First-principles data

compound & system & functional & remark & result \\
\hline
polar o-HfO$_2$ (011) (bulk Pmn2_1, free-standing slab, 5 cation layers) & hkl for a 3.4 × 5.1 × 3.8 Å cell, ε$_{biax}$ = +1.5%, bare & r²SCAN+rVV10 & not checked against measurements; the k-mesh can miss a band edge & ionisation energy (polarization's positive face) 7.32 eV; ionisation energy (polarization's negative face) 7.32 eV; electron affinity (polarization's positive face) 2.58 eV; electron affinity (polarization's negative face) 2.59 eV; computed band gap (counting any surface states) 4.73 eV \\
freestanding (010)-oriented ZrO$_2$ thin film 6 cation layers thick, cut from the ferroelectric orthorhombic Pca2_1 phase & P ∥ c, 3 H$_2$O(ads) per face, 27 Å² cell & HSE06 on r²SCAN+rVV10 geometries & not checked against measurements; some molecules are loosely bound and turn easily; sensitive to the arrangement of H; the k-mesh can miss a band edge & ionisation energy (mean of both faces) 7.21 eV; electron affinity (mean of both faces) 1.60 eV; computed band gap (counting any surface states) 5.62 eV \\
free-standing Hf$_{0.5}$Zr$_{0.5}$O$_2$ slab (parent phase: tetragonal P42/nmc, orientation: (100), cation layers: 8) & indexed using lattice parameters 3.6, 3.6 and 5.2 Å, alternating planes of hafnium and zirconium, uptake of 3 H$_2$O per 37 Å² cell on each face & one-shot HSE06 on r²SCAN+rVV10 orbitals and geometries & not checked against measurements; it may have no barrier to the lower form; some molecules are loosely bound and turn easily; sensitive to the arrangement of H; only metastable; the k-mesh can miss a band edge & ionisation energy (mean of both faces) 7.29 eV; electron affinity (mean of both faces) 1.38 eV; computed band gap (counting any surface states) 5.91 eV \\